DFT results

## slab model of the monoclinic HfO2 (-101) surface (P21/c, free-standing, 8 cation layers), under -1.5% biaxial strain, clean surfaces
HSE06 on r2SCAN+rVV10 geometries results
remark: not checked against measurements
E_surf (mean of both faces, relative to the equally strained crystal): 1.44 J/m²
excess energy over the strain-free bulk monoclinic polymorph (P21/c): 393.7 meV per cation
parent-crystal energy at the film's strain, referenced to the bulk monoclinic P21/c phase at zero strain: 15.9 meV per cation
magnitude of the vacuum-level step across the film: 0.00 eV

## free-standing ZrO2 slab (parent phase: polar orthorhombic Pca21, orientation: (110), cation layers: 8), polar axis ∥ c, biaxial strain ε = -3%, uncapped
HSE06 on r2SCAN+rVV10 geometries results
remark: not checked against measurements; it may have no barrier to the lower form; only metastable
E_surf (mean of both faces, relative to the equally strained crystal): 1.67 J/m²
excess energy over the strain-free bulk monoclinic polymorph (P21/c): 599.5 meV per cation
magnitude of the vacuum-level step across the film: 0.91 eV